First-principles data

ordered PbS₀.₅Te₀.₃₇₅Se₀.₁₂₅, two-dimensional structure
functional: r²SCAN
E_mix (reference: Pb₂SSe and Pb₂STe sheets of the same type): 0.969 meV/atom